- Ca3 O5 Si1 (P-43m): MACE-MPA-0+D3(BJ) (machine-learned potential) frequency of the lowest Γ-point optical mode (negative values denote imaginary frequencies) 143.1 1/cm